crystal; case; functional; calculated minimum vertical band gap [eV]; measured
InP; ε_[111] = -1%, uniaxial; GW (G0W0@PBE); 1.254; unstrained InP (cubic (-43m), F-43m): band gap 1.35 eV